Calculated properties

GGA-PBE run on orthorhombic tridymite (silicon(IV) oxide) (C222_1), biaxially strained by +2% in the (001) plane (remark: doubtful) finished: mh* (harmonic average over directions) = 2.680 m_0